Calculated properties

formula & symmetry & case & method & remark & ⁹¹Zr principal hyperfine coupling constant of smallest magnitude [MHz] & intermediate-magnitude principal value of the ⁹¹Zr hyperfine tensor [MHz] & ⁹¹Zr hyperfine interaction tensor eigenvalue of greatest magnitude [MHz] \\
\hline
tetragonal ZrSiO$_{4}$ & I4$_{1}$/amd & O monovacancy (V$_\text{O}$), charge +1, spin 1/2, about Cs symmetry, nucleus: Zr with 7 O at 2.08 to 2.23 Å, 3.13 Å from the atom with the most spin & DFT-HSE06 & this charge is never the stable one; the isotropic part is numerically unsure by about 3 MHz; the isotropic part lacks core polarization & 1.44 & 8.45 & 9.48 \\
monoclinic ZrO2 & P21/c & Si on Zr's site next to interstitial O, charge +1, spin 1/2, about C1 symmetry, nucleus: Zr with 8 O at 2.04 to 2.71 Å, 2.71 Å from the atom with the most spin & DFT-HSE06 & the isotropic part is numerically unsure by about 3 MHz; the isotropic part lacks core polarization & 2.49 & 2.83 & 3.47 \\